Simulation summary

A vacancy on the In sublattice (VIn) in bixbyite indium sesquioxide (+2 charge state, spin-3/2, at the In site with 6 O neighbors at an average distance of 2.19 Å, near-C2 symmetry) was studied in DD-PBE0 on HSE06 geometries (remark: a lower, rearranged state exists; the state is in doubt; the ground state is unsure), where its total spin-up minus spin-down population of the In atoms equals -0.04 electrons and its total spin-up minus spin-down population of the O atoms equals 3.04 electrons.